Task: estimate the LAK on r²SCAN geometries result for a Zn atom (neighbours O at 1.90, 1.96, 1.98 and 2.10 Å; nearest metal Ga at 2.89 Å; 2.66 Å from the defect) at an O vacancy (charge +2; the missing O was bonded to 2 Ga and 1 Zn; nearest metals Ga at 1.6 Å, Ga at 2.4 Å, Zn at 2.7 Å, Ga at 3.0 Å and Ga at 3.5 Å) in amorphous mixed oxide of indium, gallium and zinc in the atomic proportions 1:4:1 (remark: such values missed their lab check; a learned potential made the glass; includes a lasting rearrangement of the glass).
Answer: C_Q (e²qQ/h) of ⁶⁷Zn 30.2 MHz and EFG asymmetry parameter η 0.44